First-principles data

* TiMoReTe6 (titanium molybdenum rhenium telluride) (space group P3m1, trigonal): LAK (remark: doubtful: it includes the strain energy of another functional's geometry) ΔH_f -0.19 eV per atom
* Cs2MnF5 (space group P4/mmm): DFT-PBEsol (remark: not the ground state) ΔH_f -2.71 eV per atom